Formula	Space group	Functional	Remark	Result
TlHHfF6	P1	SevenNet-0 (machine-learned potential)	-	Hill-averaged shear modulus GH 3.89 GPa; VRH Young's modulus 10.28 GPa; Poisson's ratio (Hill) 0.322; longitudinal wave velocity of the polycrystalline aggregate 1.725 km s⁻¹; polycrystalline transverse sound velocity 0.884 km s⁻¹; Debye temperature ΘD from the average sound velocity 111.5 K
K3In2Br5	I4/mmm	CAM-B3LYP	-	Hill-averaged shear modulus GH 7.13 GPa; VRH Young's modulus 18.48 GPa; elastic stiffness c11 24.25 GPa; elastic stiffness c12 14.37 GPa; elastic stiffness c13 6.58 GPa; elastic stiffness c33 32.60 GPa
Ta2W5	#166	PET-OMAD-S (machine-learned potential)	-	Hill-averaged shear modulus GH 98.49 GPa; VRH Young's modulus 262.3 GPa; elastic stiffness c11 392.4 GPa; elastic stiffness c12 196.0 GPa; elastic stiffness c13 194.0 GPa; elastic stiffness c33 387.0 GPa
ZrSi2C3	#25	DFT-PBEsol	-	Hill-averaged shear modulus GH 60.32 GPa; VRH Young's modulus 163.1 GPa; Poisson's ratio (Hill) 0.352; longitudinal wave velocity of the polycrystalline aggregate 7.943 km s⁻¹; polycrystalline transverse sound velocity 3.800 km s⁻¹; Debye temperature ΘD from the average sound velocity 553.4 K
LuSc3S3O4	#38	MACE-MPA-0+D3(BJ) (machine-learned potential)	-	Hill-averaged shear modulus GH 40.88 GPa; VRH Young's modulus 108.3 GPa; maximum zone-centre phonon frequency ω_max of the modelled cell 570.2 cm^-1; Poisson's ratio (Hill) 0.324; longitudinal wave velocity of the polycrystalline aggregate 5.637 km s⁻¹; polycrystalline transverse sound velocity 2.875 km s⁻¹
Ti3SeO5	#157	SevenNet-0+D3(BJ) (machine-learned potential)	doubtful: the cell is unstable against strain in DFT	Hill-averaged shear modulus GH 17.27 GPa; VRH Young's modulus 44.40 GPa; elastic stiffness c11 179.6 GPa; elastic stiffness c12 61.14 GPa; elastic stiffness c13 8.16 GPa; elastic stiffness c33 10.66 GPa
Ti3Mo2	#166	EAM (force field)	-	Hill-averaged shear modulus GH 67.55 GPa; VRH Young's modulus 175.4 GPa; elastic stiffness c11 257.3 GPa; elastic stiffness c12 103.4 GPa; elastic stiffness c13 78.73 GPa; elastic stiffness c33 268.0 GPa
ZrWS4	#8	HSE06+D3(BJ)	-	Hill-averaged shear modulus GH 32.97 GPa; VRH Young's modulus 83.80 GPa; Poisson's ratio (Hill) 0.271